Calculated properties

rev-vdW-DF2 gives a 2-atom Rh cluster on Si(111), with one CH3 on each top Si atom (unreacted with the surface) (remark: the same calculation in r2SCAN+rVV10 missed its lab check; may include a change of the surface itself; an atom lies within the surface; the lowest form lies wholly beneath the top layer; the two forms lie at unlike depths, so it's no preference of shape) an energy of the heaped or upright form less the flat-lying form of 5.53 eV.
LAK on r2SCAN geometries predicts that the O atom (of those within 4 Å) whose 1s level changes most at an O vacancy holding one H (charge -1; with two electrons trapped on metals) in amorphous In-Zn oxide (In:Zn = 2:1) (remark: such values missed their lab check; a learned potential made the glass; most sites may ionize in a larger cell; some sites aren't minima in HSE06; some sites include a lasting rearrangement of the glass; most sites are probably less stable than at charge +1) has a size of the quadrupole coupling C_Q of ¹⁷O (mean over 22 sites) of 3.05 MHz, a size of the quadrupole coupling C_Q of ¹⁷O (lowest of 22 sites) of 1.17 MHz, a size of the quadrupole coupling C_Q of ¹⁷O (highest of 22 sites) of 4.96 MHz, a scatter (1σ) of the size of the quadrupole coupling C_Q of ¹⁷O (over 22 sites) of 1.15 MHz, a size of the quadrupole coupling C_Q of ¹⁷O (mean over the 4 sites where it's bonded to 2 In and 1 Zn) of 3.95 MHz and a size of the quadrupole coupling C_Q of ¹⁷O (mean over the 6 sites where it's bonded to 3 In) of 3.94 MHz.
HISS predicts that O at an interstitial site near the interface between (1-100)-oriented 4H-SiC and its SiO2 overlayer (bonded to 1 C + 1 Si at q = +1 and to 2 Si at q = -2, 4H-SiC, 0.0 Å from interface 2) (remark: one site in one model; shallow levels aren't counted; the defect moves or rebonds away from this site) has a stable charge with the Fermi level at the VBM of 4H-SiC of 0.00 e and a stable charge with the Fermi level at the CBM of 4H-SiC of -2 e.
PBEsol on HSE06 geometries gives a technetium atom occupying an aluminum lattice site in AlN (charge -1, spin 5/2, about C3v symmetry, nucleus: Al with 4 N at 1.89 Å, 5.05 Å from the atom with the most spin) a quadrupole coupling eQVzz/h of ²⁷Al of 0.72 MHz and a net spin on the atom (in its Voronoi cell) of 0.006 electrons.
r2SCAN-D4//ωB97X-D3(BJ) gives the homogeneous gas reaction in which MoO2F2 and BCl3 swap ligands to yield MoO2ClF and BCl2F (remark: not checked against measurements) an activation enthalpy at 298 K (from separated reactants, singlet path) of 11.1 kJ/mol.
r2SCAN gives P-4m2 GaAlAs2 with 3.4×10²⁰ Cd atoms/cm³ occupying 3.12% of the Al positions (atomically ordered alloy, neutral dopants on a regular lattice, r2SCAN cell of the dopant-free crystal, SOC off) (remark: not checked against measurements) a shift of the valence band edge on doping (aligned at the host's cores) of 0.096 eV, a spectral weight kept by the valence band edge of 83 %, a share of the valence band edge on Cd of 3.6 %, a shift of the conduction band edge on doping (aligned at the host's cores) of 0.019 eV, a spectral weight kept by the conduction band edge of 99 % and a share of the conduction band edge on Cd of 0.1 %.
rev-vdW-DF2 gives the band of the N-H stretch of NH bonded to Hf and N (one mode per cell) at the reacting site after the step O-HfCl3* + Me2NNH2 → O-HfCl2(NHNMe2)* + HCl (earlier: HfCl4 binds at O-H and loses Cl as HCl) on low-cristobalite SiO2(101) (single-silanol coverage: 4.9 nm⁻²) (1.6 nm² surface cell) (remark: not checked against measurements; the product may have lower forms) an infrared intensity (per cell, field normal to the surface) of 2.1 km/mol.
HSE06 on r2SCAN geometries predicts that an O atom (neighbours Ga at 1.82 Å (which has 4 O), Ga at 1.96 Å (3 O), In at 2.10 Å (5 O); 2.35 Å from the defect) at an O vacancy (charge 0; the missing O was bonded to 1 In and 2 Ga; nearest metals Ga at 1.5 Å, In at 1.9 Å, Ga at 2.4 Å, In at 3.2 Å and Ga at 3.6 Å) in amorphous In-Ga oxide (In:Ga = 1:2) (remark: such values missed their lab check; a learned potential made the glass) has a quadrupole coupling C_Q of ¹⁷O of 4.97 MHz and a field-gradient asymmetry η of 0.28.
transition-state theory on rev-vdW-DF2 with r2SCAN+rVV10's prefactor gives a single F adatom on monolayer WS2 (remark: the same calculation in r2SCAN+rVV10 missed its lab check on barriers) a rate per path of hopping in the easiest direction (25 °C) of 3.7e+06 s⁻¹, a rate per path of hopping in the easiest direction (100 °C) of 6.3e+07 s⁻¹, a rate per path of hopping in the easiest direction (250 °C) of 1.6e+09 s⁻¹ and a rate per path of hopping in the easiest direction (400 °C) of 9.6e+09 s⁻¹.
PBEsol on r2SCAN geometries gives Mn on Au's site in AuAl2 in Fm-3m (rich limits set by the pure elements or spontaneous vacancies, ignoring other compounds) (remark: not checked against measurements) a solution energy (Au-rich, Mn from bulk Mn) of 2.18 eV and a solution energy (Al-rich, Mn from bulk Mn) of 0.82 eV.
harmonic transition-state theory on RPBE//rev-vdW-DF2 predicts that the reaction AlH3(N(CH3)3)* → AlH2(N(CH3)3)* + H* on Al/Rh-terminated RhAl(110) precovered with 3.0 CH2CHCH2 per nm² (supercell area of 1.01 nm²) (remark: may be too fast, as any rise to the separated fragments isn't counted) has a log10 of the forward rate constant in s⁻¹ (200 °C) of 9.8, a log10 of the forward rate constant in s⁻¹ (300 °C) of 10.4, a log10 of the forward rate constant in s⁻¹ (400 °C) of 10.8 and a log10 of the reaction probability per collision from the gas (300 °C, if the layer doesn't block it) of 0.0.
r2SCAN+rVV10//rev-vdW-DF2 predicts that CH3 adsorbed on Al/Sc-terminated Al3Sc(111) precovered with 2.5 (MeCp) per nm² (2.03 nm² cell) (remark: the same calculation in rev-vdW-DF2 missed its lab check on clean surfaces; the surface itself rearranges; may include a further rebuilding of the surface) has an adsorption energy (negative if bound) of -1.81 eV.
DD-r2SCAN gives C on O's site next to Sn on Hf's site in monoclinic HfO2 in P21/c (on the O site with 4 Hf neighbours at a mean 2.20 Å, net spin 1 μB at charge -1 and 0 μB at charge -2) (remark: one charge is never the lowest (negative U); such values missed their lab check) a relaxation energy (charge -1, from the geometry of charge -2) of 1.01 eV, a Huang Rhys factor (charge -1, from the geometry of charge -2) of 26, an effective phonon energy (charge -1, along the -1/-2 configuration coordinate) of 31 meV, a relaxation energy (charge -2, from the geometry of charge -1) of 1.02 eV, a Huang Rhys factor (charge -2, from the geometry of charge -1) of 26 and an effective phonon energy (charge -2, along the -1/-2 configuration coordinate) of 33 meV.
r2SCAN+rVV10 gives a loss peak (mostly the bend of OH bonded to Hf and In) in the infrared difference spectrum (after less before, reacting groups only, field normal to the surface, 20 cm-1 line width) of the step O-H* + O-HfCl3* → (O)2HfCl2* + HCl (earlier: HfCl4 binds at O-H and loses Cl as HCl) on InGaZnO4 (amorphous, surface OH: 6.9 nm⁻²) (1.2 nm² surface cell) (remark: not checked against measurements; one small patch, and a learned potential made the glass; the product may have lower forms) an infrared intensity lost (per cell, as that of one line of the same height) of 15 km/mol.
HSE06 predicts that interstitial O near the interface of amorphous HfO2 on amorphous In3GaZn2O8 (5.1 Å into the amorphous HfO2 from interface 1, bonded to 3 Hf + 1 O at charge +2, bonded to 3 Hf at charge -2) (remark: one site in one model; the defect moves or rebonds away from this site; a charge may be bound only by the small cell; this method missed its lab check) has an isotropic O-17 hyperfine coupling of the atom with the most spin (charge state +1) of -36.4 MHz.
r2SCAN+rVV10 gives the reaction S-S + H2 → S-H + H-S of one molecule with one S-S bond in amorphous GeS2 (at one 2.05 Å bond picked for a low transition state and as typical, with the attacked S bonded to 1 S and 1 Ge, and the leaving S to 1 S and 1 Ge at an angle of 100° to the bond, with the molecule beside it, before it reacts) (remark: a learned potential made the glass) a Bader charge of the attacked S of -0.29 e, a Bader charge of the leaving S of -0.35 e, a Bader charge of the molecule's attacking H of 0.00 e and a Bader charge of the transferred H of -0.02 e.